Computed values

Sc2Sn2O7 (space group Fd-3m)
functional: r2SCAN
electron band mass: 0.42 m₀

PtPdGeSi (space group Pmc21), on the lattice of PtNiGeSi
functional: PBEsol
average DOS within approximately ±0.2 eV of the Fermi level: 0.230 states/eV per atom